mBEEF run on Nb4 W3, thin film exposing the (0001) face, about 13 Å thick ({111} on the underlying cubic axes), with Cr for the outermost W (remark: doubtful) finished: density of electronic states g(E) within roughly 0.2 eV on either side of the Fermi level = 0.875 states/eV per atom